First-principles data

Sm4Al2O9 [P2_1/c]; r2SCAN; shear modulus of elasticity 65 GPa; Young's modulus 167 GPa
TcAlGe [P4/mmm]; r2SCAN; shear modulus of elasticity 145 GPa; Young's modulus 346 GPa